DFT results

MgSr2P2 (Cmc21) | r2SCAN | lowest zone-center optical phonon frequency (negative if imaginary) 85.08 cm⁻¹ | direction-averaged lattice contribution to the thermal conductivity at 300 K 3.429 W m-1 K-1 | directionally averaged lattice thermal conductivity at 300 K without isotope scattering 3.458 W m-1 K-1
LaH2Br (R-3m), at 3 GPa | LDA | lowest zone-center optical phonon frequency (negative if imaginary) 47.04 cm⁻¹
SnGe6C (R3m) | r2SCAN | lowest zone-center optical phonon frequency (negative if imaginary) 52.59 cm⁻¹
In5N4P (R3m), at 5 gigapascals | r2SCAN | lowest zone-center optical phonon frequency (negative if imaginary) 34.52 cm⁻¹
Mn4CP (I422), at the lattice parameters of Mn4BC | SevenNet-l3i5 (machine-learned potential) | lowest zone-center optical phonon frequency (negative if imaginary) -157.3 cm⁻¹
Al2Ga2N3Sb (Cmm2) | HSE06 | lowest zone-center optical phonon frequency (negative if imaginary) 102.7 cm⁻¹
ZnSrOTe (P63mc) | AM05 | lowest zone-center optical phonon frequency (negative if imaginary) 36.60 cm⁻¹ | ε∞ (isotropic average) 6.154 | static refractive index n(0) averaged over directions 2.481 | ne − no -0.384
MnAl5 (P-62m), +1.5% biaxial strain in the (0001) plane, other dimensions held | r2SCAN | lowest zone-center optical phonon frequency (negative if imaginary) 176.3 cm⁻¹